Computed values

A C atom (bonded to 3 H and Si; C-Si 1.86 Å; one of 2 alike) of intact adsorbed SiHMe3 on adsorbate-free Ru(0001) (at a coverage of 0.99/nm²) was studied in PBEsol ΔSCF on r2SCAN+rVV10 geometries (remark: its lab check passed, but had no case like this; at best metastable, as a reacted form is lower), where its binding energy Eb of the carbon 1s level with respect to the Fermi energy after calibration to one experimental line equals 283.85 eV.
NaCl-type Al₀.₇₅Sc₀.₂₅N with Lu substituting 12.5% of the cations (stress-free, Al₃₀Sc₁₂Lu₆N₄₈ SQS supercell, one configuration) was studied in LDA (remark: the same calculation in r2SCAN+rVV10 missed its lab check), where its relative energy (wurtzite phase = 0) equals 49.7 meV per formula unit.
Within r2SCAN on HSE06 geometries, the vacancy-H pair (Vac_{Si}–Hᵢ) in zinc-blende SiGe (an ordered alloy, charge -1, spin 1, about C3v symmetry, nucleus: Ge with 3 Si at 2.40 to 2.43 Å and 1 H at 2.74 Å, with the most spin, mean of 3 alike) (remark: the isotropic part lacks core polarization) is found to have an isotropic component of the germanium-73 hyperfine tensor of -96.3 MHz and a b(⁷³Ge) (hyperfine tensor with A∥ = a + 2b) of -6.69 MHz.
Within r²SCAN, a Zn atom (bonded to 4 O; 2.33 Å from the defect) at interstitial H (charge -1; as a hydroxyl; nearest metals In at 2.3 Å, Zn at 2.3 Å, In at 2.4 Å, In at 2.5 Å and In at 2.9 Å) in amorphous In-Zn oxide (In:Zn = 2:1) (remark: not checked against measurements; a learned potential made the glass; it may ionize in a larger cell; metals trap two of the electrons, and in HSE06 such forms are almost never as stable as charge +1; includes a lasting rearrangement of the glass; without the cell's charged background, about 0.2 eV higher per unit of positive charge; with the core hole its sign may differ) is found to have an initial-state Zn 1s core-level binding energy shift relative to the Zn average in the defect-free film of -0.13 eV and an initial-state Zn 1s core-level shift (CLS) from the same atom's binding energy in the pristine structure of 0.08 eV.
gaseous CoBr(CO) (name: bromo(carbonyl)cobalt) was studied in ωB97M-V//ωB97X-D3(BJ), where its energy change on structural relaxation of the cation after vertical ionization equals -0.39 eV.
Within HSE06, interstitial H near the interface of SiO2 on Si0.75Ge0.25(110) strained to Si (0.6 Å into the Si0.75Ge0.25 from interface 2, bonded to 2 Si at charge +1, bonded to 1 Si at charge -1) (remark: one site in one model; shallow levels aren't counted) is found to have a stable charge state q at EF = EV (Si₀.₇₅Ge₀.₂₅) of 1 e and a favored charge state under n-type-limit conditions, EF = EC of Si₀.₇₅Ge₀.₂₅ of -1 e.
gaseous IrH2(SiHCl2)(CO)3 was studied in ωB97X-D3(BJ), where its dipole moment equals 4.13 D.
Within binary-encounter-Bethe (BEB) theory on Hartree-Fock orbitals with an ωB97M-V threshold, gaseous SOBr2 (name: thionyl bromide) (remark: not checked against measurements) is found to have a Maxwellian EII rate coefficient at kT_e = 2 eV of 2.3e-16 m³/s, a Maxwellian EII rate coefficient at kT_e = 3 eV of 2.1e-15 m³/s, a Maxwellian EII rate coefficient at kT_e = 5 eV of 1.5e-14 m³/s and a Maxwellian EII rate coefficient at kT_e = 10 eV of 7.9e-14 m³/s.